| Formula | Space group | Functional | Result | observed |
|---|---|---|---|---|
| Mg$_{2}$CrTiN$_{4}$ | #10 | r2SCAN meta-GGA | chromium site moment 1.95 Bohr magnetons; titanium site moment 0.07 Bohr magnetons | - |
| KCuAm$_{2}$Se$_{4}$ | #63 | r2SCAN+rVV10 | copper site moment -0.15 Bohr magnetons; americium site moment 6.04 Bohr magnetons | - |
| Mn$_{2}$VF$_{8}$ | #121 | r2SCAN+U | manganese site moment 4.15 Bohr magnetons; vanadium site moment 1.06 Bohr magnetons | - |
| Cs$_{2}$LiNpBr$_{6}$ | #225 | r2SCAN+U | neptunium site moment 3.76 Bohr magnetons | - |
| Mn3Fe | P4/mmm | r2SCAN meta-GGA | iron site moment 2.37 Bohr magnetons | - |
| Mn2CrGa | P4/mmm | r2SCAN meta-GGA | manganese site moment 3.71 Bohr magnetons; chromium site moment -3.10 Bohr magnetons; gallium site moment -0.09 Bohr magnetons | - |
| ZnAl2VO6 | C2/c | r2SCAN+U | vanadium site moment 0.75 Bohr magnetons | - |
| NiAs-type CrTe | - | r2SCAN meta-GGA | chromium site moment 3.86 Bohr magnetons; tellurium site moment -0.15 Bohr magnetons | ordered moment 2.45 μB (NiAs type, for Cr) |
| Mn$_{3}$Pd$_{4}$Sn | #139 | r2SCAN meta-GGA | tin site moment -0.04 Bohr magnetons | - |
| Rb3GdAs2S8 | C2/c | r2SCAN+rVV10 | gadolinium site moment 6.99 Bohr magnetons | - |
| CuAl$_{2}$Se$_{3}$S | #1 | r2SCAN meta-GGA | copper site moment 0.32 Bohr magnetons; sulfur site moment 0.06 Bohr magnetons | - |
| Rh$_{2}$CuZn | #123 | r2SCAN meta-GGA | rhodium site moment 0.40 Bohr magnetons; copper site moment 0.20 Bohr magnetons | - |